DFT results

We ran r²SCAN+rVV10 on Cu4OI2 (space group I-42m) and found that its volume per atom is 20.5 Å³ per atom.
We ran r²SCAN+D4 on BiPtLa2Sb (space group R3m) and found that its K0 is 76 GPa.
We ran PBEsol on Li3Sc5W12Si16 (space group P1) and found that its magnetization M is 0.00 μ_B/atom.
We ran r²SCAN+rVV10 on the (100) surface plane of Bi4Pd3CoSc4 (space group P-43m) and found that its E_surf is 1.28 J m⁻².